Simulation summary

Crystal	Symmetry	Case	Method	Remark	Result
β-silicon nitride	-	Si interstitial, net spin 0 μB at charge -2 and 1 μB at charge -3	HISS	such values missed their lab check	ΔE_rel at q = -2, initial geometry q = -3 1.45 eV; ΔE_rel at q = -3, initial geometry q = -2 2.04 eV
low-density amorphous structure of InGaZnO4 at 5.24 grams per cubic centimetre	-	O atom (neighbours Zn at 1.90 Å (which has 4 O), In at 2.06 Å (5 O), In at 2.11 Å (4 O); 2.69 Å from the defect) at an O vacancy holding one H (charge 0; as H on metal; the missing O was bonded to 1 In, 1 Ga and 1 Zn; nearest metals Ga at 1.7 Å, Zn at 1.9 Å, Zn at 2.9 Å, In at 3.1 Å and In at 3.6 Å)	LAK on r2SCAN geometries	a learned potential made the glass; it may ionize in a larger cell	integrated s spin density within the atom's PAW sphere 0.010 electrons; p component of the local spin magnetization in the PAW sphere 0.051 electrons
amorphous Ta2O5 with 4.7 OH per nm²	-	reaction O-Hf(NEtMe)3* + H2O → O-Hf(NEtMe)2(OH)* + HNEtMe (co-reactant's ligand exchange; following O-H* + Hf(NEtMe)4 → O-Hf(NEtMe)3* + HNEtMe; the grafted Hf is bonded to one O and one OH of the surface), 1.27 nm² cell	transition-state theory on RPBE//r2SCAN+rVV10	r2SCAN+rVV10 missed its lab check on barriers; a barrierless path may exist; a higher saddle may lie on the way; one patch of a glass that a learned potential made	common logarithm of the barrier-crossing frequency per free site, in s⁻¹, from the gas at 1 Torr and 100 °C -0.2; common logarithm of the barrier-crossing frequency per free site, in s⁻¹, from the gas at 1 Torr and 200 °C 0.1; common logarithm of the barrier-crossing frequency per free site, in s⁻¹, from the gas at 1 Torr and 300 °C 0.4; common logarithm of the barrier-crossing frequency per free site, in s⁻¹, from the gas at 1 Torr and 400 °C 0.6; log10(k/s⁻¹) from the adsorbed state at 100 °C 5.6; log10(k/s⁻¹) from the adsorbed state at 200 °C 7.0
RhAl (rhodium aluminide)	Pm-3m, cubic	Al vacancy defect	PBEsol + transition-state theory with r2SCAN vibrations	the same calculation in r2SCAN missed its lab check on diffusion in compounds	log10 of the defect diffusion coefficient in cm²/s at 300 °C -20.0
one Ru interstitial in porous carbon-doped oxide (SiCOH) with a methyl-to-Si ratio of 2/3	-	charge +1, Fermi level at mid-gap, mean over cells' lowest sites	PBEsol on r2SCAN geometries	not checked against measurements; the glass is a bond-switching model	insertion energy relative to bulk Ru 6.13 eV; solution energy relative to an isolated Ru atom -1.64 eV
the aqueous oxidation of the Si-Si bond of SiH(GeH3)2-SiH3 (a cluster model of SiGe) by peracetic acid	-	3 further explicit waters, etchant at 1 mol/L, one-step oxidation	ωB97M-V/SMD//B3LYP-D4	this method missed its lab check	electronic energy change on forming the reactant complex from the isolated reactants -32.0 kJ mol⁻¹; electronic energy of the transition state relative to the separated reactants (2 Si-O bonds form, Si-Si breaks, O-O breaks and 2 H transfers) 57.8 kJ/mol; E_elec(PC) rel. to isolated reactants -524.7 kJ mol⁻¹
BrMo3S3	R-3, rhombohedral	r2SCAN structure	LAK + Boltzmann transport with a constant mean free path	the same calculation in r2SCAN missed its lab check; a component's sign depends on the scattering that is assumed	low-field ordinary Hall constant at 295 K for a field applied along the a direction (positive if hole-like) 2.87 ×10⁻¹⁰ m³/C; ordinary Hall resistivity per unit field ρ_H/B at 295 K for weak B along c (negative for electron-like conduction) 0.704 ×10⁻¹⁰ m³/C; direction-averaged initial slope dρ_H/dB of the ordinary Hall resistivity at 295 K (negative if electron-like) 2.15 ×10⁻¹⁰ m³/C
Th segregated at the Σ7 (321)[-111] symmetric tilt grain boundary in fcc Ir	-	one solute atom per 0.83 nm²	GGA-PBEsol	only its sign in r2SCAN was checked against measurements	Rice-Wang embrittlement energy per solute atom, signed negative for embrittlers and positive for cohesion enhancers, solute not redistributed after cleavage -2.65 eV
tetragonal P42/nmc phase of ZrO2 with Al (6.25% of cation sites) and Gd (6.25% of cation sites), charge-balanced by vacancies on 3.12% of the O sublattice	-	stress-free, one quasi-random Zr28Al2Gd2O62 cell	GGA-PBEsol	not checked against measurements	tr(ε_∞)/3 5.37
otherwise H-passivated Si(110) surface	-	reaction Ge2H6(g) → GeH3* + GeH3* (dissociative adsorption) at two bonded surface atoms (bare Ge and bare Ge), 1.25 nm² cell	HSE06-D3(BJ)//r2SCAN+rVV10	not checked against measurements	pre-reaction adsorption energy, negative when bound -0.62 eV; ΔE_rxn from the separated reactants to the product, at the most favourable site found -2.31 eV
Si(100)-(2×1) passivated with one H per dimer atom (two per dimer) at an adsorbed HCl coverage of 1.7 per nm²	-	1.18 nm² cell	r2SCAN+rVV10	a rebuilt layer, which a real surface needn't reach; from a provisional projection	mean ICOHP of the intact Si–Si back bonds before modification, for surface Si bonded to 1 Cl of the added atoms -5.35 eV; average back-bond ICOHP to Si after surface modification (unbroken bonds, surface Si with 1 added Cl) -5.32 eV
Mo (molybdenum)	Im-3m, cubic	free-standing (100) nanofilm (thickness 3.94 nm), 25 atomic layers, 300 K, current along [001]	RPBE on rescaled r2SCAN geometries	not checked against measurements	G_ball/W 40.5 G₀/nm; ballistic conductance per unit area 0.790 ×10¹⁵ S/m²; ballistic conductance per area normalized to the bulk value 0.634; conductivity relative to bulk at the same constant relaxation time 0.435
substrate-free HfO2 film with a thickness of 8 cation layers, cut parallel to the (011) plane of the polar Pca21 crystal	-	polar axis c, with 3 HCl taken up on each face per 37 Å² cell	one-shot HSE06 on r2SCAN+rVV10 orbitals and geometries	not checked against measurements; includes the effect of the field from its faces' net charge; it may have no barrier to the lower form; only metastable	slab energy in excess of the bulk crystal and free HCl at 0 K, divided by the total area of both surfaces 0.116 J m⁻²; energy with respect to the bulk monoclinic (P21/c) phase and isolated HCl at 0 K 105.5 meV per cation
Ti5Si3 (pentatitanium trisilicide)	P6_3/mcm, hexagonal	Si vacancy defect	RPBE	the same calculation in r2SCAN missed its lab check on diffusion in compounds; a lower path may exist	basal-plane migration energy 3.86 eV; E_a for diffusion in the a–b plane, formation energy included, stoichiometric material at 300 °C 5.84 eV
dissociation of cyclo[CCH2CH2CHCHCH2CH2CH]* into cyclo[CCH2CHCHCHCH2CH2CH]* and H* on the Si-terminated IrSi(011) surface (axes b < a < c)	-	-	harmonic transition-state theory on RPBE//rev-vdW-DF2	-	log10(k_1/s⁻¹), forward step, T = 200 °C 13.0; log10(k_1/s⁻¹), forward step, T = 300 °C 13.1; log10(k_1/s⁻¹), forward step, T = 400 °C 13.1; log10 of the reverse rate constant in s⁻¹ at 300 °C, per site at unit coverages 10.0
amorphous Ga-Zn mixed oxide with a molar Ga-to-Zn ratio of 1:1	-	Ga atom (bonded to 4 O; to 5 O without the defect; 2.45 Å from the defect) at an O vacancy holding one H (charge +1; as H on metal; the missing O was bonded to 2 Ga and 2 Zn; nearest metals Zn at 1.8 Å, Zn at 2.0 Å, Ga at 2.5 Å, Zn at 3.0 Å and Ga at 3.0 Å)	r²SCAN	not checked against measurements; a learned potential made the glass; without the cell's charged background, about 0.2 eV higher per unit of positive charge; with the core hole its sign may differ	initial-state chemical shift of the Ga 1s binding energy from its mean in the defect-free film -0.27 eV; Ga 1s binding energy shift in the initial-state approximation, relative to the same atom without the defect 0.07 eV
clean W(110)	-	reaction [C2H3O2]* + AlMe3 → Me* + [C2H3O2]AlMe2* (AlMe3 = trimethylaluminium) at a full inhibitor layer of acetic acid (bound by AcOH → C2H3O2* + ½ H2; 7.4 per nm²), less one molecule per cell,, 1.48 nm² cell, gas at 10 Pa	transition-state theory on rev-vdW-DF2//r2SCAN+rVV10	not checked against measurements; from a constrained structure, not a true saddle; with estimated vibrations	log10 of the forward rate constant from the adsorbed state (s⁻¹) at 250 °C -11.5
Cl-transfer step from adsorbed SiCl4 to the Rh(211) surface, SiCl4* → SiCl3* + Cl*	-	-	rev-vdW-DF2	not checked against measurements	energy of reaction with all species adsorbed separately -2.16 eV
gas-phase reaction GaMe2(OiPr) + HF → GaMeF(OiPr) + CH4	-	-	CCSD(T)//PBE0-D3(BJ)	-	enthalpy change of the reaction at 298 K -101.7 kJ mol⁻¹
reaction NbCp(CO)4* → Nb(cyclo[CCHCHCHCH])(CO)4* + H* on Si-terminated NbSi2(10-12)	-	-	harmonic transition-state theory on r2SCAN+rVV10//rev-vdW-DF2	the same calculation in rev-vdW-DF2 missed its lab check on barriers; the surface itself rearranges; the barrier may be far too high, as the path may not begin at the reactant's lowest pose; only an estimate, as no saddle converged	log10(k_1/s⁻¹), forward step, T = 200 °C 3.4; log10(k_1/s⁻¹), forward step, T = 300 °C 4.8; log10(k_1/s⁻¹), forward step, T = 400 °C 5.8; log10 of the reverse rate constant in s⁻¹ at 300 °C, per site at unit coverages 2.3; log10 of the probability of reaction per surface impingement from the gas at 300 °C -0.2
second intermediate in Si–Ge bond cleavage of SiHF2-GeH3 (SiGe cluster model) by HF in water	-	3 further explicit waters, etchant at 1 mol/L, associative path; at this point: with the bond broken and a new group on the center	B3LYP-D4/C-PCM	-	distance between the central Si and the leaving Ge 3.745 Å
V_O in a-Ga-Zn-O (Ga:Zn = 2:1)	-	168-atom sample no. 5, Fermi level at the conduction band minimum, against ½O2	HSE06 (relaxed in HSE06)	a learned potential made the glass; not checked against measurements	min. E_f over sites (charge state +2) 3.47 eV
amorphous indium gallium zinc oxide with an atomic ratio of In:Ga:Zn = 1:1:2	-	O atom (bonded to 2 In and 1 Ga; 2.84 Å from the defect) at an O vacancy holding one H (charge +1; as H on metal; the missing O was bonded to 3 In and 1 Zn; nearest metals Zn at 1.9 Å, In at 2.2 Å, In at 2.3 Å, In at 2.7 Å and Zn at 3.6 Å)	r²SCAN	not checked against measurements; a learned potential made the glass; includes a lasting rearrangement of the glass; without the cell's charged background, about 0.2 eV higher per unit of positive charge; with the core hole its sign may differ	initial-state chemical shift of the O 1s binding energy from its mean in the defect-free film 0.17 eV; O 1s binding energy shift in the initial-state approximation, relative to the same atom without the defect -0.12 eV
2H-MoTe2	P63/mmc	Bi on Te's site, in the growth that favours it most, with chemical potentials relative to the elements of -0.14 eV for Bi and -0.35 eV for Te	r2SCAN+rVV10 with HSE06 band edges + a hydrogenic model with r2SCAN's band mass	not checked against measurements	formation energy at the VBM for charge state 0 1.59 eV
a 2-atom Cu cluster on bare θ-TaN(0001), ending in Ta	-	lowest form found, unreacted with the surface	GGA-PBEsol	the same calculation in r2SCAN+rVV10 missed its lab check	binding energy per atom relative to isolated adatoms (positive = bound) 0.07 eV; energy to remove one atom from the cluster as an isolated adatom 0.14 eV; ΔE per atom relative to bulk metal -0.08 eV; binding energy per atom relative to free atoms (positive = bound) 4.16 eV
polar orthorhombic (Pca21) ZrO2 with Mg on 3.12% of the cation sites and compensating vacancies on 1.56% of the O sites	-	(001) film at -3% biaxial strain, one quasi-random Zr31MgO63 cell	r2SCAN+rVV10	not checked against measurements	a-axis lattice constant 5.103 Å; unit-cell dimension along the b axis 4.907 Å; unit-cell edge c 5.199 Å
bimolecular gas-phase abstraction step SiH3 + NbBr5 → SiH3Br + NbBr4	-	-	PBE0-D3(BJ)//ωB97X-D3(BJ)	the same calculation in ωB97M-V missed its lab check on transition metals' reaction enthalpies	ΔH of reaction at 298 K -170.4 kJ mol⁻¹
Cl on O's site in amorphous In-Ga-Zn oxide (In:Ga:Zn = 2:3:1)	-	at an O site originally bonded to Ga at 1.83 Å, In at 2.01 Å, In at 2.33 Å, Fermi level at the conduction band minimum, against ½Cl2 and ½O2	HSE06 (relaxed in HSE06)	a learned potential made the glass; not checked against measurements; one site in one model; the ion has left its site, so it's more like an interstitial near a neutral vacancy	formation energy in charge state -1 2.42 eV
wurtzite AlN with Be on 16.7% of the cation sites and Hf on 16.7% of the cation sites	-	stress-free, one quasi-random Al32Be8Hf8N48 cell	r2SCAN+rVV10	not checked against measurements	a-axis lattice constant 3.166 Å; unit-cell edge c 4.897 Å
amorphous-phase In2O3	-	O atom (bonded to 3 In at 2.08 to 2.19 Å), defect-free, quenched sample 2	HSE06 on r2SCAN geometries	such values missed their lab check; a learned potential made the glass	¹⁷O quadrupole coupling constant (C_Q) 6.31 MHz
silicon dangling bond with two Si neighbors and one O neighbor, near the interface between Si(001) and SiO2	-	1.2 Å into the Si from interface 1, total charge 0, reaction: Si• + HF → Si-F + H	LC-ωPBE	one path at one site in one model; the released atom ends up bonded, not free; not checked against measurements	activation barrier in the forward direction 1.14 eV; energy of the transition state relative to the final state 2.14 eV; ΔE_rxn -1.00 eV
free pair of neutral lithium and calcium atoms	-	lowest electronic state found, spin-unrestricted	scalar-relativistic Hartree-Fock	unlike r2SCAN's	excess of α over β electrons at an interatomic distance of 1.6 Å 1